the Ta₄NbW(101) surface in No. 123 (9.3 Å thick) was studied in DFT-HSE06 (remark: doubtful: it includes the strain energy of another functional's geometry), where its surface energy equals 3.0 J/m².